Computed values

Sc2FeGeSi (C2/m, #12) by r²SCAN → mean Bader basin volume V_Bader of Sc 11.8 Å3, mean Bader basin volume V_Bader of Fe 15.7 Å3, mean Bader basin volume V_Bader of Ge 20.5 Å3, mean Bader basin volume V_Bader of Si 25.7 Å3